Computed values

Formula & System & Functional & Dilatation normal to the fault [angstrom] \\
\hline
intrinsic SF on (111) in random-alloy ZB GaAs$_{0.75}$P$_{0.25}$ & unsegregated & r²SCAN & 0.033 \\